Computed values

## aqueous acid–base equilibrium [Ru(C2O4)(H2O)4] ⇌ H⁺ + [Ru(C2O4)(OH)(H2O)3]⁻, ligand, in any protonation state: oxalate
ωB97M-V/SMD//B3LYP-D4 with no outer waters and a literature proton hydration energy results
remark: this method missed its lab check; the method's mean absolute error on like measurements is 4.1 log units
acid dissociation exponent at 25 °C: 11.3
ΔG°_rxn(25 °C): 64.7 kJ mol⁻¹

## aqueous conversion of [Ge(C6H4NO2)(OH)3(H2O)] (distorted octahedral, singlet, ligand bound by 1 carboxyl O and 1 ring N) to [Ge(C6H4NO2)(OH)3] (trigonal bipyramidal, singlet, ligand bound by 1 carboxyl O and 1 ring N), balanced by liquid water; ligand, in any protonation state: picolinate
PBE0-D3(BJ)/SMD//B3LYP-D4 with no outer waters results
remark: not checked against measurements
ΔG° at 25 °C: -16.3 kJ mol⁻¹

## Rh(MeCp)(chd) adsorbed on Rh(111) precovered with 5.7 NH per nm², 1.57 nm² cell, chd: 1,3-cyclohexadiene
rev-vdW-DF2 results
net QTAIM charge on the adsorbate: 0.01 e
work function shift upon adsorption: -0.14 eV
maximum harmonic vibrational wavenumber of the adsorbate: 3137 cm⁻¹

## Cu2Al3 (P-3m1), free-standing 0.99 nm diameter [10-10] nanowire, 38 atoms per repeat, as Al22Cu16
DFT-r2SCAN results
remark: magnetic here, unlike the bulk, perhaps spuriously; another spin state competes
density of states at the Fermi level: 0.307 states/(eV atom)